Formula & Space group & System & Functional & Remark & Result \\
\hline
Co$_2$PtNi$_3$ & Amm2, No. 38 & - & r2SCAN & - & electronic DOS in a window of about ±0.2 eV centered on the Fermi energy 1.059 states/eV per atom; electron spin polarization in an energy window around E$_F$ -71.81 %; VRH shear modulus G 85.23 GPa; E$_{Hill}$ 227.1 GPa; largest local spin magnetic moment μ$_{spin}$ 2.058 μB; Hill-averaged Poisson ratio 0.332 \\
Al$_2$Te$_2$BrI & Cm, No. 8 & Bi$_{\mathrm{Te}}$ (site 1 of 2), on 1 of 12 sublattice sites & LDA & doubtful & substitution energy 1.97 eV \\
TaNb$_7$AsP$_7$ & P2, No. 3 & As$_{\mathrm{Nb}}^{×}$ (site 3 of 5), 32-atom simulation cell, with respect to the elemental phases & PBEsol & - & E$_{form}$ 4.27 eV \\
Hf$_3$Ti$_5$Si$_8$ & Pm, No. 6 & Ti$_{\mathrm{Hf}}^{×}$ (site 1 of 3), 32-atom simulation cell, with respect to the elemental phases & BEEF-vdW & doubtful: it includes the strain energy of another functional's geometry & E$_{form}$ 0.08 eV \\
Hf$_6$RuGa$_2$ & P-62m, No. 189 & V$_{\mathrm{Ga}}^{×}$, 27-atom simulation cell, with respect to the elemental phases & PET-OMAD-S (machine-learned potential) & - & E$_{form}$ 3.08 eV \\
(100) Ag$_2$Cu$_3$ surface & P4/mmm, No. 123 & 9.7 Å thick film & HSE06 & doubtful: it includes the strain energy of another functional's geometry & surface energy σ 1.09 J m⁻² \\
tetragonal Ru-Ir-Ni-Al compound Ru4IrNiAl4 & #99 & - & r²SCAN-L & - & electronic DOS in a window of about ±0.2 eV centered on the Fermi energy 0.810 states/eV per atom \\
Pd3Se4 & R-3m & neutral Se-on-Pd antisite (next to 6 Se), 28-atom cell & LDA & - & electronic DOS in a window of about ±0.4 eV centered on the Fermi energy 0.440 states/eV per atom \\
PdSbF6 & Fm-3m & neutral Sb vacancy, 32-atom cell & r2SCAN & - & electronic DOS in a window of about ±0.4 eV centered on the Fermi energy 0.761 states/eV per atom \\
Sn2AsTe & R3m & - & PBEsol & - & bulk modulus B$_0$ 46 GPa \\
WAlC$_2$ & P3m1, No. 156 & Al$_{\mathrm{C}}^{×}$ (next to 1 Al and 3 W), 36 atoms per supercell & r2SCAN & - & electronic DOS in a window of about ±0.4 eV centered on the Fermi energy 0.314 states/eV per atom \\
Ag3SeF2 & Immm & - & SevenNet-0 (machine-learned potential) & doubtful: it relaxed to a cell whose proportions differ from the given one's by over 8% & VRH shear modulus G 6.77 GPa; E$_{Hill}$ 19.45 GPa; Hill-averaged Poisson ratio 0.436; isotropic aggregate V$_P$ 2.909 km s⁻¹; isotropic aggregate V$_S$ 0.981 km s⁻¹; Debye characteristic temperature from elastic data 128.4 K \\
Fe$_4$Pt$_2$Pd$_2$GaSi$_2$Ge & I4mm, No. 107 & - & r2SCAN & - & ΔH$_f$ -0.32 eV atom⁻¹ \\
Ca$_4$IrO$_6$ & R-3c, No. 167 & - & BLYP & - & calculated widest gap in the density of states around E$_F$ 2.555 eV; calculated energy gap between occupied and unoccupied states 0.000 eV \\
Ti3W3Al2 & R32 & Cr substituting for W, 1 in 12 & OFR2 & - & electronic DOS in a window of about ±0.4 eV centered on the Fermi energy 1.039 states/eV per atom \\
D03 Cu$_3$Al & - & Ge$_{\mathrm{Al}}$, on 1 of 8 sublattice sites & HSE06 & - & electronic DOS in a window of about ±0.4 eV centered on the Fermi energy 0.230 states/eV per atom \\
MgCu$_6$O$_8$ & Fm-3m, No. 225 & V$_{\mathrm{Cu}}^{×}$, 30 atoms per supercell & PBEsol+DMFT & - & maximum long-time d-shell magnetic moment in the paramagnetic phase 0.405 μB; largest instantaneous d-shell moment m$_{inst}$ 0.883 μB \\
Pu$_2$Zn$_3$Pd & R-3m, No. 166 & - & HSE06 & not the ground state & electronic DOS in a window of about ±0.4 eV centered on the Fermi energy 0.506 states/eV per atom; electron spin polarization in an energy window around E$_F$ 8.88 %; largest local spin magnetic moment μ$_{spin}$ 4.966 μB \\
FrHClBr & Pm, No. 6 & V$_{\mathrm{Fr}}^{×}$, 32-atom simulation cell, with respect to the elemental phases & PBEsol & - & E$_{form}$ 4.88 eV \\
(11-20) BaCuZn$_2$ surface & R3m, No. 160 & 6.5 Å thick film & PBEsol & - & surface energy σ 0.78 J m⁻² \\
Zn$_5$SSe$_2$Te$_2$ & Cm, No. 8 & - & HSE06 & - & calculated widest gap in the density of states around E$_F$ 2.016 eV; calculated energy gap between occupied and unoccupied states 2.016 eV \\
Ni3Ti-type ZrPd$_3$ & - & - & vdW-DF3-opt1 & - & calculated bandgap energy 0.00 eV \\
Ca$_2$HfPbO$_6$ & P2$_1$/c, No. 14 & - & HISS & - & calculated bandgap energy 4.79 eV \\
Si$_2$N$_2$O & Cmc2$_1$, No. 36 & - & AM05 & - & calculated widest gap in the density of states around E$_F$ 5.120 eV; calculated energy gap between occupied and unoccupied states 5.120 eV \\